{"compound": "LaSb2O4I", "space_group": "P4/mmm", "method": "AM05", "formation energy from the elements [eV/atom]": -1.89}
{"compound": "In2B3P2Sb3", "space_group": "Imm2", "method": "r2SCAN+SOC", "remark": "doubtful: it includes the strain energy of another functional's geometry", "formation energy from the elements [eV/atom]": 0.21}
{"compound": "ruthenium zinc silicide Ru3Zn2Si", "space_group": "Cmmm", "method": "r2SCAN+rVV10", "formation energy from the elements [eV/atom]": -0.23}
{"compound": "potassium iridium sulfide KIrS2", "space_group": "R3m", "method": "MS0", "formation energy from the elements [eV/atom]": -0.70}